DFT results

Sc₂GaN₃ (space group P3̄m1, trigonal) was studied in DFT (PBE), where its bulk modulus equals 202 GPa.

NaLiTa2O6 (space group R3) was studied in SevenNet-l3i5 (machine-learned potential), where its bulk modulus equals 104 GPa.

MnFeB₂ (space group P2₁/m, monoclinic) was studied in MACE-MPA-0 (machine-learned potential), where its bulk modulus equals 226 GPa.

Within PET-OMat-S (machine-learned potential), Mn6AlGe (space group P4/mmm) (remark: not the ground state; doubtful: it relaxed to a cell whose proportions differ from the given one's by over 8%) is found to have a bulk modulus of 147 GPa.

ordered Hg₀.₅Zn₀.₅Se (space group P6₃mc, hexagonal) was studied in DFT (PBE), where its bulk modulus equals 48 GPa.

Within revPBE, B1 zirconium(IV) carbide is found to have a bulk modulus of 217 GPa. In the lab, it shows a bulk modulus of 227.9 GPa (NaCl type).

ZrSnTe (space group P4/nmm) was studied in DFT (r2SCAN), where its bulk modulus equals 88 GPa.

Mg₂TiSiO₆ (space group R3, rhombohedral) was studied in DFT (PBEsol), where its bulk modulus equals 186 GPa.